DFT results

Task: estimate the GGA-PBEsol result for a copper-on-titanium substitution (Cu$_{Ti}$) in tetragonal Al-Ti compound Al$_{3}$Ti (I4/mmm, #139) (tetragonal D0_22-ordered, space group I4/mmm (No. 139)) (remark: not checked against measurements).
Answer: formation energy relative to that of Cu's most stable site (extreme Al-rich limit, where a native defect costs no energy) 0.00 eV, formation energy relative to that of Cu's most stable site (extreme Ti-rich limit, where a native defect costs no energy) 1.53 eV and formation energy relative to that of Cu's most stable site (chemical potentials midway between their two extremes) 0.29 eV

Q: What does GGA-PBEsol give for a copper-on-aluminum substitution (Cu$_{Al}$) in cubic Ir-Al compound IrAl (Pm$\bar{3}$m, #221) (remark: not checked against measurements)?
A: The formation energy relative to that of Cu's most stable site (extreme Ir-rich limit, where a native defect costs no energy) is 0.00 eV, the formation energy relative to that of Cu's most stable site (extreme Al-rich limit, where a native defect costs no energy) is 0.00 eV and the formation energy relative to that of Cu's most stable site (chemical potentials midway between their two extremes) is 0.00 eV.

Q: What does GGA-PBEsol give for a copper-on-vanadium substitution (Cu$_{V}$) in hexagonal vanadium silicide (VSi$_{2}$) (P6$_{2}$22, #180) (remark: not checked against measurements)?
A: The formation energy relative to that of Cu's most stable site (extreme V-rich limit, where a native defect costs no energy) is 2.79 eV, the formation energy relative to that of Cu's most stable site (extreme Si-rich limit, where a native defect costs no energy) is 0.00 eV and the formation energy relative to that of Cu's most stable site (chemical potentials midway between their two extremes) is 0.13 eV.